Calculated properties

Compound  Space group  Method  Remark  Net magnetic moment [μB/atom]
CsAg$_{2}$I$_{3}$  Pnma, no. 62  r²SCAN+rVV10  -  0.00
LiB$_{18}$N$_{18}$  C2/m, no. 12  r²SCAN+D4  -  0.00
KSc9Mg9B30  P31m  r²SCAN+rVV10  -  0.00
MgHf$_{2}$N$_{3}$  P$\bar{3}$m1, no. 164  r2SCAN  -  0.00
CaHg$_{2}$O$_{2}$  R$\bar{3}$m, no. 166  r2SCAN  -  0.00
NaSiSe$_{2}$  P2/m, no. 10  r²SCAN+rVV10  -  0.00
Zn$_{2}$Ti$_{3}$O$_{8}$  Pc, no. 7  r2SCAN  -  0.00
Pb$_{3}$ZnNb$_{2}$O$_{9}$  Cm, no. 8  r2SCAN  -  0.00
ZnBe$_{2}$S$_{3}$  Cmc2$_{1}$, no. 36  r2SCAN  -  0.00
CaPd$_{7}$  P6$_{3}$/mmc, no. 194  r2SCAN  the magnetic order is undecided  0.13
Ni$_{13}$Pt$_{8}$Si$_{2}$B$_{6}$  Fm$\bar{3}$m, no. 225  r2SCAN  the magnetic order is undecided  0.00
τ-Ni$_{23}$B$_{6}$  -  r2SCAN  -  0.00